| formula | space group | case | functional | N(E) within ~0.4 eV of E$_{F}$ [states/eV per atom] | spin polarization around the Fermi energy [%] | cell spin magnetic moment [μ_B] | largest atomic spin magnetic moment [μ_B] |
|---|---|---|---|---|---|---|---|
| Fe4RuSi7 | I4/mmm | middle pair | HLE17 | 0.511 | -22.24 | 7.14 | 1.804 |